First-principles data

Formula & Symmetry & Case & Theory & Remark & Intrinsic resistivity at 300 K [μΩ·cm] & experimental value \\
\hline
MgZrPdGa & F4̄3m, No. 216 & - & GGA-PBEsol & doubtful: two programs disagree under PBEsol & 30.6 & - \\
ZrAu & P4/nmm & - & GGA-PBEsol & - & 13.8 & - \\
TiWIr6 & P4/mmm & - & r²SCAN & - & 8.9 & - \\
ZrPd₂P₂ & P3̄m1, No. 164 & - & GGA-PBEsol & - & 21.2 & - \\
BaSrPdGa & R3m & - & r²SCAN & - & 84.0 & - \\
TaIrRhZn & I4̄m2, No. 119 & - & GGA-PBEsol & - & 10.6 & - \\
Ti₂Ru & I4/mmm, No. 139 & - & r²SCAN & - & 23.1 & - \\
SrRuIrAs₂ & I4̄m2, No. 119 & - & r²SCAN & - & 51.6 & - \\
HfNbCSn & P6̄m2, No. 187 & on the lattice of VNbCSn & r²SCAN & - & 34.2 & - \\
NbIrNiZn & I-4m2 & - & GGA-PBEsol & doubtful & 49.5 & - \\
Mg₂AuCu₃ & R3̄m, No. 166 & - & GGA-PBEsol & - & 9.1 & - \\
Ti₃Mo₃Au₂ & R32, No. 155 & - & r²SCAN & doubtful & 221.5 & - \\
Ti2RhC & P63/mmc & on the lattice of V2RhC & GGA-PBEsol & - & 11.4 & - \\
Sr2ZnGa3Al4 & P-4m2 & - & r²SCAN & - & 22.5 & - \\
PdNiB₂ & Pmn2₁, No. 31 & - & GGA-PBEsol & - & 25.9 & - \\
YPdSi2 & R-3m & - & GGA-PBEsol & - & 21.3 & - \\
TaNb3 & P2/m & - & GGA-PBEsol & - & 18.8 & - \\
Zn & R3̄m, No. 166 & - & GGA-PBEsol & - & 7.7 & Zn (P63/mmc): resistivity = 6 μΩ cm (approximate value) \\
Sc₄AuAg₃ & P4/mmm, No. 123 & - & GGA-PBEsol & - & 29.6 & - \\
Zr₄SbC₂As & P6̄m2, No. 187 & - & r²SCAN & - & 83.8 & - \\
SrW2Si2C & P4/mmm & - & GGA-PBEsol & - & 41.4 & - \\
CaMgAgGa & F-43m & - & GGA-PBEsol & - & 21.3 & - \\
PdNiSi₂ & Pmn2₁, No. 31 & on the lattice of CoNiSi2 & r²SCAN & - & 11.0 & - \\
ScHfSn & P4/nmm & - & r²SCAN & - & 38.6 & - \\
TiTaW₂Si₂ & Fmm2, No. 42 & - & GGA-PBEsol & - & 45.0 & - \\
Ti3IrAgIn3 & P-6 & - & GGA-PBEsol & doubtful & 147.5 & - \\
Sr₂AuZn & Amm2, No. 38 & - & GGA-PBEsol & - & 20.4 & - \\
AgCu₅ & R32, No. 155 & - & r²SCAN & - & 3.0 & - \\
InSc₂Hf & P4/mmm, No. 123 & - & r²SCAN & - & 42.7 & - \\
Y₃Zn & P4/mmm, No. 123 & - & r²SCAN & - & 94.9 & - \\
HfZrCu₂ & P4mm, No. 99 & - & GGA-PBEsol & - & 16.6 & - \\
MgCuPtAl & F4̄3m, No. 216 & - & GGA-PBEsol & - & 7.0 & - \\